In-substituted wurtzite ZnO (cation-site fraction 8.33%) with compensating cation vacancies (cation-site fraction 4.17%), stress-free, one quasi-random Zn42In4O48 cell by r2SCAN+rVV10 -> Zn effective coordination number 4.0, mean Zn bond length 1.968 angstrom, In effective coordination number 4.2, mean In bond length 2.081 angstrom, O effective coordination number 3.8, mean O bond length 1.975 angstrom
layered hexagonal (held flat) Zn0.67Mg0.33O with In on 4.17% of the cation sites and compensating vacancies on 2.08% of the cation sites, stress-free, one quasi-random Zn29Mg16In2O48 cell by r2SCAN+rVV10 -> Zn effective coordination number 4.6, mean Zn bond length 2.036 angstrom, Mg effective coordination number 4.7, mean Mg bond length 2.027 angstrom, In effective coordination number 4.8, mean In bond length 2.108 angstrom